Simulation summary

As_Ga near the interface of pseudomorphic In<sub>0.5</sub>Ga<sub>0.5</sub>As on InP(001), 2.3 Å into the In0.5Ga0.5As from interface 1, at a site bonded to 4 As by hybrid DFT (HSE06) (remark: one site in one model) -> net spin moment (charge state 0) 0.00 μB, length of the As atom's shortest bond, to As (charge state 0) 2.562 Å, intrinsic atomic orbital (IAO) charge of the As atom (charge state 0) 0.22 e
ethanethiol inhibitor adsorbed on uncovered Ru(10-10), coverage 1.09 per nm², intact by vdW-DF2 (remark: at best metastable, as a reacted form is lower in r2SCAN+rVV10) -> shortest bond from adsorbate S to surface Ru 2.42 Å
diamond cubic silicon [Fd-3m], Zn–Cr complex (Zn<sub>Si</sub>–Cr<sub>i</sub>), charge -1, spin 5/2, about C3v symmetry, nucleus: Si with 4 Si at 2.32 to 2.36 Å, 4.83 Å from the atom with the most spin, mean of 3 alike by hybrid DFT (HSE06) -> net spin on the atom (in its Voronoi cell) 0.018 electrons, net s spin on the atom (in its PAW sphere) 0.004 electrons, net p spin on the atom (in its PAW sphere) 0.002 electrons, net d spin on the atom (in its PAW sphere) 0.002 electrons
bare (100)-oriented copper surface, ordered monolayer of the carboxylic acid C7H5F9O2 (R-COOH → RCOO* + ½ H2, R = 1H,1H,2H,2H-perfluorohexyl), 2.25 molecules per nm², 1 per cell by optB88-vdW on rev-vdW-DF2 geometries (remark: this kind of calculation missed its lab check; such changes were mostly too negative; noisy by about 0.05 eV) -> change in work function on coating 0.03 eV